DFT results

r²SCAN+rVV10 run on reconstructed bare β-Si3N4(0001) after substitution of Br for N (0.7 N sites per nm², 3 Br per site), surface unit cell of 1.50 nm² (remark: a rebuilt layer, which a real surface needn't reach; from a provisional projection) finished: avg. ICOHP (Si–N back bonds, intact), before modification, surface Si binding 1 added Br = -7.76 eV, post-modification mean ICOHP of surviving back bonds to N at surface Si bonded to 1 added Br = -7.76 eV